Computed values

## HfTiCu [I4mm, No. 107], +3% uniaxial deformation along [100]
PBEsol results
V/N: 17 Å³/atom

## Sr3AsSb [Pmmn, No. 59]
PBEsol results
V/N: 34 Å³/atom

## ordered Ga0.25Al0.75Sb0.5As0.5 [Pmm2, No. 25]
WC results
V/N: 26 Å³/atom

## Ta2RhPd [P4/mmm, No. 123]
HSE06 results
V/N: 16 Å³/atom

## ordered ZnS0.25Se0.5Te0.25 [I-42m, No. 121], -3% uniaxial deformation along [001]
Stillinger-Weber (force field) results
V/N: 23 Å³/atom

## BaAs3 [C2/m]
r2SCAN results
V/N: 28 Å³/atom

## La2AgIn3 [P3m1, No. 156], at p = 1.5 GPa
r2SCAN results
V/N: 27 Å³/atom

## Rh2Cu3 [I4/mmm, No. 139], at p = 4 GPa
PET-OMat-S (machine-learned potential) results
V/N: 13 Å³/atom